First-principles data

With transition-state theory on rev-vdW-DF2//r²SCAN+rVV10, we obtain for bis(cyclopentadienyl)dihydridomolybdenum adsorbed on a-HfO₂ with a surface OH coverage of 6.7 per nm² (1.19 nm² cell, gas at 10 Pa) (remark: not checked against measurements; one patch of a glass that a learned potential made) a log10 of the equilibrium fractional coverage of the molecular (non-dissociated) precursor state at 250 °C, ignoring its reactions of -3.8.

With transition-state theory on r²SCAN+rVV10, we obtain for Mo(CO)6 adsorbed on a full inhibitor layer of CF3COOH (bound by CF3COOH → C2O2F3* + ½ H2; 5.6 per nm²) on TiN(100) (clean surface) (1.78 nm² cell, gas at 10 Pa) (remark: not checked against measurements; with estimated vibrations) a log10 of the equilibrium fractional coverage of the molecular (non-dissociated) precursor state at 250 °C, ignoring its reactions of -9.9.

Calculations on dimethylbis(methylcyclopentadienyl)hafnium adsorbed on a full inhibitor layer of bis(dimethylamino)dimethylsilane (bound by SiMe2(NMe2)2 → SiC4H12N* + C2H6N*; 1.3 per nm²) on bare W(110) (1.48 nm² cell, gas at 10 Pa) with transition-state theory on optB88-vdW//r²SCAN+rVV10 (remark: not checked against measurements; with estimated vibrations) yield a log10 of the equilibrium fractional coverage of the molecular (non-dissociated) precursor state at 250 °C, ignoring its reactions of -7.3.

With transition-state theory on ωB97M-V//r²SCAN+rVV10, we obtain for H2 adsorbed on hydroxylated monoclinic ZrO2(-111), with 4.5 bridging OH per nm², carrying the product of O-H* + Mo(NMe2)4 → O-Mo(NMe2)3* + HNMe2 (1.33 nm² cell, gas at 10 Pa) (remark: not checked against measurements; a bond of the adsorbed molecule is much longer than in the gas; includes a rearrangement of the surface; the precursor's own reaction is doubtful) a log10 of the equilibrium fractional coverage of the molecular (non-dissociated) precursor state at 250 °C, ignoring its reactions of -11.7.

Calculations on tricarbonyl(trimethylenemethane)ruthenium adsorbed on a full inhibitor layer of ethanol (bound by EtOH + OH* → C2H5O* + H2O; 5.7 per nm²) on w-CoO(0001) with a bridging OH density of 5.7 × 10¹⁴ cm⁻² (Co native oxide model) (1.40 nm² cell, gas at 10 Pa) with transition-state theory on optB88-vdW//r²SCAN+rVV10 (remark: not checked against measurements; this method nearly closes the oxide's gap; with estimated vibrations) yield a log10 of the equilibrium fractional coverage of the molecular (non-dissociated) precursor state at 250 °C, ignoring its reactions of -9.7.

With transition-state theory on rev-vdW-DF2//r²SCAN+rVV10, we obtain for MoCl5 adsorbed on a full inhibitor layer of pyridine (bound by pyridine → C5H4N* + H*; 2.0 per nm²), less one molecule per cell, on amorphous MoO₃ with 4.1 OH/nm² (model of the native oxide on Mo) (1.46 nm² cell, gas at 10 Pa) (remark: not checked against measurements; its electronic state is in doubt; one patch of a glass that a learned potential made; with estimated vibrations) a log10 of the equilibrium fractional coverage of the molecular (non-dissociated) precursor state at 400 °C, ignoring its reactions of -2.2.

With transition-state theory on optB88-vdW//r²SCAN+rVV10, we obtain for HfCl4 adsorbed on a full inhibitor layer of p-toluidine (bound by toluidine → C7H8N* + ½ H2; 1.9 per nm²) on clean Ru(0001) surface (1.57 nm² cell, gas at 10 Pa) (remark: not checked against measurements; with estimated vibrations) a log10 of the equilibrium fractional coverage of the molecular (non-dissociated) precursor state at 250 °C, ignoring its reactions of -3.7.

With transition-state theory on rev-vdW-DF2//r²SCAN+rVV10, we obtain for Mo(CO)6 adsorbed on a full inhibitor layer of diethyl sulfide (bound by Et2S → C2H5S* + C2H5*; 2.6 per nm²), less one molecule per cell, on clean Mo(110) surface (1.54 nm² cell, gas at 10 Pa) (remark: not checked against measurements; the adsorbed molecule has taken so much charge that it has all but reacted; the inhibitors move aside, over an unknown barrier; the reference layer relaxed to a lower form; with estimated vibrations) a log10 of the equilibrium fractional coverage of the molecular (non-dissociated) precursor state at 250 °C, ignoring its reactions of 0.0.

With transition-state theory on r²SCAN+rVV10, we obtain for bis(N,N'-diisopropylacetamidinato)cobalt adsorbed on clean Cu(111) surface (1.48 nm² cell, gas at 10 Pa) (remark: a lower, reacted state exists; the adsorbed molecule has a nearly broken bond) a log10 of the equilibrium fractional coverage of the molecular (non-dissociated) precursor state at 250 °C, ignoring its reactions of -0.2.

Calculations on (2,4-dimethylpentadienyl)(ethylcyclopentadienyl)ruthenium adsorbed on clean (001) surface of C54-type TiSi₂ (1.57 nm² cell, gas at 10 Pa) with transition-state theory on r²SCAN+rVV10 (remark: not checked against measurements; the adsorbed molecule has a nearly broken bond; the slab has a lower form) yield a log10 of the equilibrium fractional coverage of the molecular (non-dissociated) precursor state at 250 °C, ignoring its reactions of 0.0.

With transition-state theory on ωB97M-V//r²SCAN+rVV10, we obtain for H2 adsorbed on amorphous Si3N4 with 4.3 NH2 and 4.3 NH per nm², carrying the product of N-H* + Ru(EtCp)(NC4H4) → N-Ru(EtCp)* + pyrrole (1.16 nm² cell, gas at 10 Pa) (remark: not checked against measurements; one patch of a glass that a learned potential made; the precursor's own reaction is doubtful; the slab has a lower form) a log10 of the equilibrium fractional coverage of the molecular (non-dissociated) precursor state at 250 °C, ignoring its reactions of -7.5.

With transition-state theory on rev-vdW-DF2//r²SCAN+rVV10, we obtain for Mo(CO)6 adsorbed on a full inhibitor layer of octylphosphonic acid (bound by OctPO3H2 + OH* → PC8H18O3* + H2O; 4.1 per nm²) on a-SiO₂ with a surface OH coverage of 4.1 per nm² (1.45 nm² cell, gas at 10 Pa) (remark: not checked against measurements; one patch of a glass that a learned potential made; the slab has a lower form; with estimated vibrations) a log10 of the equilibrium fractional coverage of the molecular (non-dissociated) precursor state at 250 °C, ignoring its reactions of -9.4.

With transition-state theory on HSE06-D3(BJ)//r²SCAN+rVV10, we obtain for H2O adsorbed on a full inhibitor layer of ethanol (bound by EtOH + OH* → C2H5O* + H2O; 4.7 per nm²) on a-Ta₂O₅ with a surface OH coverage of 4.7 per nm² (1.27 nm² cell, gas at 10 Pa) (remark: r2SCAN+rVV10 missed its lab check on layers' densities and losses; one patch of a glass that a learned potential made; the slab has a lower form) a log10 of the equilibrium fractional coverage of the molecular (non-dissociated) precursor state at 250 °C, ignoring its reactions of -7.5.

With transition-state theory on optB88-vdW//r²SCAN+rVV10, we obtain for MoO2Cl2 adsorbed on a full inhibitor layer of butylphosphonic acid (bound by BuPO3H2 → PC4H10O3* + ½ H2; 5.4 per nm²), less one molecule per cell, on clean Co(0001) surface (1.47 nm² cell, gas at 10 Pa) (remark: not checked against measurements; it binds more strongly between the inhibitors; rates may be too high at low temperature; with estimated vibrations) a log10 of the equilibrium fractional coverage of the molecular (non-dissociated) precursor state at 400 °C, ignoring its reactions of -6.6.

Calculations on tetrakis(dimethylamido)hafnium adsorbed on a full inhibitor layer of (dimethylamino)trimethylsilane (bound by SiMe3(NMe2) + H* → SiC3H9* + C2H7N; 2.3 per nm²), less one molecule per cell, on hydroxylated rutile SnO₂(110) carrying 4.7 terminal OH per nm² and 4.7 bridging OH per nm² (1.29 nm² cell, gas at 10 Pa) with transition-state theory on HSE06-D3(BJ)//r²SCAN+rVV10 (remark: not checked against measurements; sensitive to the slab's thickness; with estimated vibrations) yield a log10 of the equilibrium fractional coverage of the molecular (non-dissociated) precursor state at 250 °C, ignoring its reactions of -5.1.

With transition-state theory on ωB97M-V//r²SCAN+rVV10, we obtain for tetrakis(ethylmethylamido)hafnium adsorbed on Si(100)-(2×1), with one NH2 and one H on each dimer, and every NH2 on the same side of the row (1.18 nm² cell, gas at 10 Pa) (remark: not checked against measurements; crowded by its periodic images) a log10 of the equilibrium fractional coverage of the molecular (non-dissociated) precursor state at 250 °C, ignoring its reactions of -7.3.